1. Sr₂IrSi₃ [Fmmm, #69]: r²SCAN CIELAB lightness L* 70, a* 12, b* (CIELAB color) 6, C*ab 13
2. ScTiCoRh [P4mm, #99]: r²SCAN CIELAB lightness L* 74, a* 1, b* (CIELAB color) -2, C*ab 3